Ba-Sr-Mg compound BaSr$_{2}$Mg$_{2}$ (#63)
functional: DFT-r2SCAN
5p orbital population per Ba atom (occupied states): 6.0
barycentre of the filled part of the Ba 5p band referenced to the Fermi energy: -14.30 eV

CrTi3S6 (P-31c)
functional: DFT-r2SCAN
magnetic moment per atom: 0.00 μ_B/atom
experiment: CrTi3S6 (phase not stated): saturation moment per atom = 0.073 μB (saturation moment, per intercalated metal atom)

Sc-Rh-Pt compound Sc$_{2}$RhPt$_{9}$ (#123)
functional: DFT-r2SCAN
formation energy from the elements: -0.73 eV atom⁻¹

barium cobalt niobium oxide (Ba$_{3}$CoNb$_{2}$O$_{9}$) (#164)
functional: r2SCAN+U
mean atomic volume: 13.7 Å3/atom

La-Co-Ga compound LaCoGa$_{2}$ (#63)
functional: DFT-r2SCAN
magnitude of C$_{Q}$(Co): 73.1 MHz
frequency of the uppermost Co NQR line: 15.5 MHz
electric field gradient V$_{zz}$ at Ga: 6.05 ×10²¹ V/m²
asymmetry parameter of the electric field gradient at Ga: 0.28
magnitude of C$_{Q}$(Ga): 25.0 MHz
frequency of the uppermost Ga NQR line: 12.7 MHz

praseodymium manganese silicide (PrMn$_{2}$Si$_{2}$) (#139)
functional: DFT-r2SCAN
average partial charge on praseodymium by Bader partitioning: 1.51 e
average partial charge on manganese by Bader partitioning: 0.35 e
average partial charge on silicon by Bader partitioning: -1.10 e

barium chromium oxide (BaCrO$_{4}$) (#88)
functional: DFT-r2SCAN
hull distance: 27 meV atom⁻¹
cohesive energy: 5.37 eV atom⁻¹
theoretical density: 4.48 g/cm^3
experiment: BaCrO4 (orthorhombic, Pnma): density = 4.5 g/cm³ (298 K)

YAlC (Cmcm)
functional: r2SCAN+rVV10
ratio of absorption cross-section to particle volume for a small sphere suspended in water at wavelengths of 400 to 700 nm: 13 μm²/μm³
ratio of absorption cross-section to particle volume for a small sphere suspended in water at wavelengths of 700 to 1350 nm: 6.3 μm²/μm³